Computed values

- RbK2Cu3P2 (space group R-3m): WC (remark: doubtful: it includes the strain energy of another functional's geometry) formation energy -0.32 eV/atom